Simulation summary

* Mg4HfTiO8 in P2221: MS2 (remark: doubtful) hole conductivity effective mass (directional harmonic mean) 1.595 m0
* Zn4SSeTe2 in No. 6: PBE+D3(BJ) hole conductivity effective mass (directional harmonic mean) 0.215 m0
* Al3B4N7 in No. 8, under 2 GPa pressure: rVV10 hole conductivity effective mass (directional harmonic mean) 1.291 m0
* CaSrSn2O6 in No. 123, under 12 GPa pressure: RPBE (remark: doubtful) hole conductivity effective mass (directional harmonic mean) 1.008 m0
* MgZnSi2N4 in No. 4, ε_[001] = -1.5%, uniaxial: DFT-LDA (remark: doubtful) hole conductivity effective mass (directional harmonic mean) 1.268 m0
* silver diphosphide in No. 14, +1% isotropic strain within the (001) plane: DFT (PBEsol) hole conductivity effective mass (directional harmonic mean) 0.273 m0, strain energy 1.282 meV atom⁻¹, average in-plane stress (tensile positive) 1.132 GPa
* ordered GeS0.5Se0.5 in No. 31: TASK hole conductivity effective mass (directional harmonic mean) 0.297 m0
* ordered Sn0.5Si0.5O2 in No. 216: DFT (PBE) (remark: doubtful) hole conductivity effective mass (directional harmonic mean) 2.584 m0
* MgSnO2 in Imma: SCAN (remark: doubtful) hole conductivity effective mass (directional harmonic mean) 1.039 m0
* yttrium monoaluminate in No. 155: AM05 (remark: doubtful) hole conductivity effective mass (directional harmonic mean) 1.971 m0
* CdHg2Zn2S5 in No. 44, -0.75% isotropic strain within the (010) plane: PBE+D3(BJ) hole conductivity effective mass (directional harmonic mean) 0.241 m0
* ordered SnS1.5Se0.5 in No. 6: PBE+D3(BJ) (remark: doubtful) hole conductivity effective mass (directional harmonic mean) 0.734 m0
* ordered Ge0.25Si0.75O2 in No. 12, +1% isotropic strain within the (100) plane: DFT (PBE) hole conductivity effective mass (directional harmonic mean) 1.306 m0
* ordered Cd0.5Zn0.5Te in No. 156: DFT (PBE) hole conductivity effective mass (directional harmonic mean) 0.172 m0
* K2CuBiBr6 in No. 225, under 1 GPa pressure: GLLB-SC hole conductivity effective mass (directional harmonic mean) 0.440 m0
* cubic gallium monophosphide, +2.4% biaxial strain parallel to (001), zero out-of-plane strain: RPBE+D3 hole conductivity effective mass (directional harmonic mean) 0.177 m0, strain energy 12.98 meV atom⁻¹, average in-plane stress (tensile positive) 3.980 GPa; vs expt.: unstrained GaP (F-43m): hole mass 0.5 m_e (298 K)
* AlBN2 in No. 26, ε_[100] = +2%, uniaxial: DFT-LDA (remark: doubtful) hole conductivity effective mass (directional harmonic mean) 1.048 m0